{"formula": "C₄₂H₃₀N₂O₂", "sg": "P-1, no. 2", "xc": "HSE06 hybrid DFT", "calculated least direct gap [eV]": 2.78, "calculated band gap with spin-orbit coupling [eV]": 2.65}
{"formula": "BiPSe₄", "sg": "C2/c, no. 15", "xc": "HSE06 hybrid DFT", "calculated least direct gap [eV]": 1.40, "calculated band gap with spin-orbit coupling [eV]": 1.03, "calculated least direct gap with spin-orbit coupling [eV]": 1.26}